When unstrained HfN (cubic, Fm-3m) is measured, the density is 13.8 g/cm³ (298 K). GGA-PBE predicts that HfN (P6₃/mmc) (-0.8% strain applied along the [0001] axis) has a cell length a of 3.154 Å, a cell parameter along the c axis of 5.396 Å, a mass per unit volume of 13.75 g/cm³, a ⟨d_NN⟩ of 2.266 Å, a shortest Hf–neighbor distance in the first coordination shell of 2.266 Å and a longest Hf–neighbour distance in the first coordination sphere of 2.266 Å.

r²SCAN predicts that Zr₃HfO₈ (C2/m) (under an applied pressure of 8 GPa) has a cell length a of 11.79 Å, a cell parameter along the b axis of 3.556 Å, a cell parameter along the c axis of 6.159 Å, a mass per unit volume of 7.575 g/cm³, a ⟨d_NN⟩ of 2.169 Å and a shortest Hf–neighbor distance in the first coordination shell of 2.159 Å.

GGA-PBEsol predicts that Ni₂GeSi (Pmn2₁) has a cell length a of 3.372 Å, a cell parameter along the b axis of 5.251 Å, a cell parameter along the c axis of 5.634 Å, a mass per unit volume of 7.262 g/cm³ and a ⟨d_NN⟩ of 2.295 Å.

GGA-PBEsol gives Pb4SSe3 (R-3m) a cell length a of 4.280 Å, a cell parameter along the c axis of 41.92 Å, a mass per unit volume of 8.225 g/cm³, a ⟨d_NN⟩ of 3.016 Å, a shortest S–neighbor distance in the first coordination shell of 2.969 Å and a longest S–neighbour distance in the first coordination sphere of 2.969 Å.